Computed values

- amorphous In-Ga-Zn oxide (In:Ga:Zn = 5:1:6), hydroxyl's O at interstitial H (charge -1; with two electrons trapped on metals): r2SCAN meta-GGA (remark: such values missed their lab check; a learned potential made the glass; most sites may ionize in a larger cell; some sites aren't minima in HSE06; most sites include a lasting rearrangement of the glass; most sites are probably less stable than at charge +1) mean absolute nuclear quadrupole coupling constant C_Q of oxygen-17 across 16 sites 5.22 MHz, smallest magnitude of C_Q = e²qQ/h for ¹⁷O among 16 sites 2.79 MHz, highest absolute value of C_Q(¹⁷O) across 16 sites 6.66 MHz, standard deviation (1σ) of the magnitude of the ¹⁷O quadrupolar coupling constant C_Q over 16 sites 1.14 MHz, average magnitude of C_Q = e²qQ/h for ¹⁷O over the 4 sites with a bonding environment of 2 In and 1 Zn 5.13 MHz, average magnitude of C_Q = e²qQ/h for ¹⁷O over the 5 sites with a bonding environment of 1 In and 1 Zn 5.44 MHz
- NH₂/NH-terminated β-Si₃N₄(101̄0) with 4.5 NH₂ nm⁻² and 4.5 NH nm⁻², surface N atom (bonded to 3 Si; 2.4 Å below the surface's top heavy atom; one of 12 alike): HSE06 ΔSCF on r2SCAN+rVV10 geometries (remark: its lab check passed, but had no case like this) N 1s binding energy (referenced to the vacuum level, calibrated to one measured line) 401.55 eV, N 1s binding energy shift relative to the substrate peak 0.15 eV
- orthorhombic LaRh [Cmcm], at the r2SCAN equilibrium geometry, lattice constants ordered a < c < b: DFT (PBEsol) ballistic-limit conductance per cross-sectional area, current crossing the (111) plane 0.301 ×10¹⁵ S/m²
- unsupported (100) nanosheet comprising 6 cationic layers of orthorhombic Pca21-ZrO₂, P ∥ c, 2 × (O → NH) per face, 26 Å² cell: r2SCAN on r2SCAN+rVV10 geometries (remark: not checked against measurements) surface formation energy (mean of both faces, relative to the crystal and free NH3 and H2O at 0 K) 2.93 J/m2, E − E_ref (ref.: bulk monoclinic P21/c with isolated NH₃ and H₂O at 0 K) 835.3 meV per cation, parent-crystal ΔE vs. bulk monoclinic (P21/c) 50.0 meV per cation, substitution energy relative to the clean slab, per O replaced by NH, with NH₃ as reactant and H₂O as by-product (negative if exothermic) 1.147 eV
- bare RuAl (110) substrate, surface Ru atom (bonded to 6 Al and 4 Ru, and to Ti of the adsorbate; level with the adsorbate-free surface's top heavy atom) beside reacted TiBr4 (split into Br3Ti (on Al and Ru) and Br (on Ru)), surface concentration Γ = 1.00 nm⁻²: r2SCAN+rVV10 (remark: other products may be lower) minimum bond distance r_min(Ru–Al) 2.60 angstrom, length of the longest ruthenium–aluminum bond 2.63 angstrom, min. Ru-Ru bond distance 2.90 angstrom, maximum Ru–Ru bond length 2.97 angstrom, r(Ru_surf–Ti_ads) 2.13 angstrom
- neutral Na atom interacting with a neutral Zn atom in vacuum, lowest-energy spin-unrestricted solution found: scalar-relativistic r2SCAN Nα − Nβ at R = 2.8 Å 1
- hexagonal NbAu₂ [P6/mmm]: PBEsol + Boltzmann transport with electron-phonon scattering (remark: the same calculation in r2SCAN missed its lab check on Hall coefficients for a constant mean free path; the lattice has imaginary phonons at 295 K in one or more functionals; so anisotropic that a polycrystal's value can lie far from the mean; the phonons aren't converged) ordinary Hall coefficient for B ∥ a and ωcτ ≪ 1 at 295 K (RH < 0 for electrons) 0.976 ×10⁻¹⁰ m³/C, ordinary weak-field Hall coefficient at 295 K with the field along the c axis (negative for electron-like carriers) 15.8 ×10⁻¹⁰ m³/C, low-field ordinary Hall constant at 295 K, averaged over field directions (positive if hole-like) 5.91 ×10⁻¹⁰ m³/C, Hall mobility μH limited by electron-phonon scattering (T = 295 K, from orientationally averaged quantities) 37 cm² V⁻¹ s⁻¹
- atomic N adsorbed on hydroxylated wurtzite ZnO(10-10), with 3.0 terminal OH, 3.0 bridging OH and 3.0 H2O per nm², coverage 0.75 per nm², reacted: NO (with O from the surface, on Zn): r2SCAN+rVV10 (remark: not checked against measurements; other products may be lower) ΔE_ads, reactive, from the gas phase (exothermic < 0) -1.14 eV
- bare AlN (101̄0) substrate, O atom (in CHO2; bonded to C, and to Al of the surface; one of 2 alike) of reacted HCOOH (split into CHO2 (on Al) and H (on N)), surface concentration Γ = 1.08 nm⁻²: PBEsol ΔSCF on r2SCAN+rVV10 geometries (remark: not checked against measurements; other products may be lower; less sure, as electrons probably drifted into a level that the hole pulls down) O 1s binding energy shift relative to O bonded to C in gas-phase HCOOH -0.86 eV
- α-quartz germanium oxide [P3₁21], P_Ge defect, lowest-energy configuration for each charge state: DD-r2SCAN (remark: not checked against measurements) algebraically smallest eigenvalue of Pij, the elastic dipole tensor, in the +1 charge state with EF at the valence-band edge (positive if the crystal expands) -3.9 eV, elastic dipole tensor, middle principal component, q = +1, EF at VBM, positive if the defect expands the lattice -3.0 eV, largest elastic dipole eigenvalue at charge +1, Fermi energy at the valence-band maximum (positive if the lattice expands) -1.3 eV
- hydroxylated β-Ga2O3(010), with 5.8 terminal OH and 5.8 bridging OH per nm², Ga atom (in C2H6Ga; bonded to 2 C, and to 2 O of the surface) of the adsorbed product of the step O-H* + GaMe3 → O-GaMe2* + CH4, coverage 0.73 per nm²: r2SCAN ΔSCF on r2SCAN+rVV10 geometries (remark: its lab check passed, but had no case like this; its calibration, in a metal, may not carry over; the product may have lower forms) Ga 2p3/2 core ionization energy (relative to the vacuum level of the surface with no adsorbate, calibrated using one experimental peak) 1122.22 eV
- amorphous InGaZnO4, O atom (neighbours Zn at 1.99 Å (which has 4 O), In at 2.01 Å (5 O), In at 2.18 Å (6 O); 3.32 Å from the defect) at an O vacancy (charge 0; the missing O was bonded to 1 In and 3 Zn; nearest metals Zn at 1.6 Å, In at 1.7 Å, Zn at 1.8 Å, Zn at 2.8 Å and Zn at 3.3 Å): r2SCAN meta-GGA (remark: not checked against measurements; a learned potential made the glass; includes a lasting rearrangement of the glass; with the core hole its sign may differ) initial-state O 1s core-level shift (CLS) from the mean O binding energy in the defect-free film -0.20 eV, initial-state contribution to the O 1s binding energy shift, referenced to the same atom with no defect present -0.49 eV
- (101) face of alpha-cristobalite SiO₂ carrying 4.9 hydroxyls per square nanometre as single silanols, N atom (in C4H13N2Si; bonded to 2 C and Si) of the adsorbed product of the step O-H* + SiH(NMe2)3 → O-SiH(NMe2)2* + HNMe2, surface concentration Γ = 0.61 nm⁻²: PBEsol ΔSCF on r2SCAN+rVV10 geometries (remark: not checked against measurements; the product may have lower forms) N 1s binding energy shift with respect to N bound to 2 C and one Si in gaseous tris(dimethylamino)silane 0.46 eV
- electron-induced dipolar dissociation of gaseous SiH₂(PH₃) into H⁻ and SiH(PH₃)⁺: ωB97M-V//ωB97X-D3(BJ) (remark: not checked against measurements) thermodynamic threshold energy at 0 K 9.23 eV
- gas-phase reaction CuCp + H2O → Cu(OH) + CpH: ωB97M-V//PBE0-D3(BJ) (remark: not checked against measurements) ΔH_rxn at 298 K 71.9 kJ/mol, G(products) − G(reactants) at 298 K and 1 bar 64 kJ/mol, G(products) − G(reactants) at 500 K and 1 bar 59 kJ/mol, G(products) − G(reactants) at 700 K and 1 bar 55 kJ/mol
- amorphous Al₂O₃ bearing 7.2 OH groups per square nanometer, C atom (bonded to 3 H and S) of intact adsorbed MeSH, surface concentration Γ = 0.90 nm⁻²: PBEsol ΔSCF on r2SCAN+rVV10 geometries (remark: not checked against measurements; one small patch, and a learned potential made the glass; the surface is metastable, as it has a lower form) core-level C 1s binding-energy shift (relative to C bonded to 3 H and S in gaseous MeSH) -0.61 eV
- amorphous Ga-Zn-O with Ga:Zn = 2:1, Ga atom (bonded to 4 O; 3.72 Å from the defect) at an O vacancy (charge 0; the missing O was bonded to 1 Ga and 2 Zn; nearest metals Zn at 1.3 Å, Ga at 1.8 Å, Zn at 2.8 Å, Ga at 3.0 Å and Zn at 3.1 Å): r2SCAN meta-GGA (remark: such values missed their lab check; a learned potential made the glass; includes a lasting rearrangement of the glass) NQCC C_Q for Ga-71 21.2 MHz, asymmetry parameter η of the electric field gradient tensor 0.30
- O atom loss from gaseous ReO₃(OH) to form ReO₂(OH): B2GP-PLYP-D3(BJ)//ωB97X-D3(BJ) (remark: not checked against measurements) bond dissociation energy at 0 K 6.09 eV
- gas-phase dissociation ScCl2(NEtMe)⁺ (rearranged) → ScCl(NEtMe)⁺ + Cl: ωB97M-V//ωB97X-D3(BJ) (remark: not checked against measurements) D(0 K) 3.14 eV
- α-In₂Se₃ bilayer whose upper layer (4-fold side up) shifts laterally from BaCcB to CbAaC over an AbBcA lower layer (4-fold side down), with +4% biaxial strain applied, stacking notation starts at the bottom, capitals mark anions: DFT-LDA (remark: not checked against measurements; rough, as the gap is nearly or fully closed; a change to the β form may be easier than sliding) potential energy barrier for sliding one layer over the other 33.66 meV per unit cell, energy barrier per unit area for interlayer sliding 2.267 meV/Å²
- electron-induced dipolar dissociation of gaseous IrHCl₂ into H⁻ and IrCl₂⁺: B2GP-PLYP-D3(BJ)//ωB97X-D3(BJ) (remark: not checked against measurements) thermodynamic threshold energy at 0 K 12.06 eV
- C14 Laves phase Li₂Ca [P6₃/mmc], structure optimized with r2SCAN: DFT (PBEsol) product of bulk resistivity and electron mean free path for current along a, with constant mean free path 12.1 ×10⁻¹⁶ Ω m², c-axis ρ₀λ figure of merit in the constant-mean-free-path approximation 20.7 ×10⁻¹⁶ Ω m², ρλ (constant λ, from direction-averaged σ) 14.1 ×10⁻¹⁶ Ω m²
- gaseous RuCl3⁺, triplet, cation of: ruthenium trichloride: B2GP-PLYP-D3(BJ)//ωB97X-D3(BJ) (remark: the singlet is spin-contaminated, so the true gap is probably about twice this) relative electronic energy of the singlet (triplet = 0) 0.40 eV
- AlMe3 adsorbed on hydroxylated monoclinic HfO2(001), with 7.6 bridging OH per nm², coverage 0.95 × 10¹⁴ cm⁻², molecular state: ωB97M-V//r2SCAN+rVV10 (remark: not checked against measurements; counts from the monomer, though the vapour can be largely dimers) E_slab+ads − E_slab − E_ads,free -1.82 eV
- adsorbed AlCl₂F on Al/Rh-terminated RhAl(110): rev-vdW-DF2 (remark: some starts fell apart, so it may be short-lived) shortest Al–Rh bond length between adsorbate and surface 2.45 angstrom, nearest-neighbour distance from adsorbate Al to surface Al 2.83 angstrom, shortest Cl–Rh bond length between adsorbate and surface 2.58 angstrom, shortest F–Al bond length between adsorbate and surface 1.90 angstrom, longest Al–Cl bond in the adsorbed species 2.27 angstrom, intramolecular Al–F bond length of the adsorbed species 1.82 angstrom
- pristine Si(001)(2×1), band of the symmetric Si-Cl stretch of Cl bonded to Si (mixed with the motion of the slab's own bonds; Si-Si stretch of Si bonded to two Cl and two Si; one mode per cell) at the reacting site after the step SiCl2(g) → SiCl2* (at the two atoms of one dimer (bare Si and bare Si)), 2.4 nm² per periodic cell: DFT (PBEsol) (remark: not checked against measurements; the product may have lower forms; less sure, as it couples to atoms that were held; rough, from few k-points) total in-plane IR intensity per cell (both components added) 0.4 km/mol
- O-site vacancy in 1:5 In:Ga amorphous oxide (cation atomic ratio), averaged over sites, EF = CBM, ½O₂ reference: DD-PBE0 (remark: a learned potential made the glass; not checked against measurements) E^f (q = +2) 5.31 eV, E^f (q = 0) 3.95 eV
- gaseous AlMe(NH3), name: ammine(methyl)aluminium: r2SCAN-D4//ωB97X-D3(BJ) (remark: not checked against measurements) vertical IP 6.33 eV, adiabatic ionisation energy 6.03 eV
- D019 Al3Y(0001) with one adsorbed O atom per cell, in-plane cell area 137 Å²: PBEsol + Boltzmann transport (remark: the same calculation in r2SCAN missed its lab check on pure metals; includes a change of the whole surface's reconstruction) surface diffuseness 1 − p (0 = fully specular) 0.636, surface-scattering contribution to the resistivity–thickness product per surface, thick-film limit 38.77 μΩ cm nm, diffuse scattering cross section per defect 41.8 Å², increase in ρt over the clean surface, normalized to 1 defect per nm² 25.45 μΩ cm nm
- adsorbed Al(CH₂CHCH₂)(C₂H₅) on Al/Co-terminated CoAl(110): rev-vdW-DF2 shortest Al–Co bond length between adsorbate and surface 2.27 angstrom, nearest-neighbour distance from adsorbate Al to surface Al 2.80 angstrom, shortest C–Co bond length between adsorbate and surface 2.06 angstrom, longest Al–C bond in the adsorbed species 2.46 angstrom, length of the longest C-C bond within the adsorbed species 1.54 angstrom
- OH⁻-induced splitting of Ga(OH)₂(H₂O)-AsH₂ (GaAs model cluster) at its Ga–As bond under aqueous conditions, 1 further explicit water, etchant at 1 mol/L, hydrolysis: DLPNO-CCSD(T)/CBS//B3LYP-D4 plus ωB97M-V/SMD solvation (remark: this method missed its lab check; in ωB97M-V/SMD it lies below a neighboring minimum, so is no barrier from that side; includes the metal's uptake of water; the metal may hold too few waters; with so few waters the separated reactants lie too high, so the etchant seems too reactive) G_rel of the 2nd TS (H transfer, 25 °C, reference: reactants at infinite separation) 5.8 kJ/mol
- SiCl(CH3)2 adsorbed on Ir(111): rev-vdW-DF2 q_Bader(ads) 0.53 e, adsorption-induced work function change at a coverage of one adsorbate per 1.03 nm² -0.71 eV, highest harmonic vibrational frequency of the adsorbate 3018 1/cm